A C atom (in a molecule with no bond to the surface; bonded to O and 2 C; one of 2 alike) of intact adsorbed hexafluoroacetylacetone (enol) on amorphous SiO2 with 4.1 OH per nm² (coverage 0.69 per nm²) was studied in HSE06 ΔSCF on r2SCAN+rVV10 geometries (remark: its lab check passed, but had no case like this; one small patch, and a learned potential made the glass; the surface is metastable, as it has a lower form), where its core-level C 1s binding energy (from the vacuum level of the adsorbate-free surface, calibrated to one measured line) equals 293.88 eV.